Computed values

With PET-MAD-S 1.6 (machine-learned potential), we obtain for Mg5ZnS4TeSe in Pm, No. 6 a VRH shear modulus G of 20.92 GPa, a Young's modulus (Voigt–Reuss–Hill average) of 55.57 GPa, a ν_VRH of 0.328, a polycrystalline longitudinal sound velocity of 5.243 km/s, a polycrystalline transverse sound velocity of 2.651 km/s and a Debye temperature (elastic) of 305.7 K.
Calculations on PdCu2Li2 in R-3m, No. 166 (in the PdCu2Zn2 lattice) with PET-OMat-S (machine-learned potential) yield a VRH shear modulus G of 17.65 GPa, a Young's modulus (Voigt–Reuss–Hill average) of 47.61 GPa, a stiffness matrix element C11 of 105.9 GPa, a stiffness matrix element C12 of 34.33 GPa, a stiffness matrix element C13 of 21.29 GPa and a stiffness matrix element C33 of 106.6 GPa.
With SevenNet-l3i5 (machine-learned potential), we obtain for WCo4Al3 in I4/mmm, No. 139 a VRH shear modulus G of 37.22 GPa, a Young's modulus (Voigt–Reuss–Hill average) of 105.2 GPa, a stiffness matrix element C11 of 295.3 GPa, a stiffness matrix element C12 of 123.2 GPa, a stiffness matrix element C13 of 196.0 GPa and a stiffness matrix element C33 of 201.3 GPa.
With MACE-MPA-0 (machine-learned potential), we obtain for PdNi2 in P-3m1, No. 164 a VRH shear modulus G of 78.94 GPa, a Young's modulus (Voigt–Reuss–Hill average) of 207.8 GPa, a stiffness matrix element C11 of 312.3 GPa, a stiffness matrix element C12 of 138.0 GPa, a stiffness matrix element C13 of 116.5 GPa and a stiffness matrix element C33 of 330.2 GPa.